First-principles data

HSE06 hybrid DFT predicts that SrPb3O4 in Pm (remark: doubtful: it includes the strain energy of another functional's geometry) has an energy of mixing from PbO and SrO in the Pbcm structure of 30.44 meV/atom.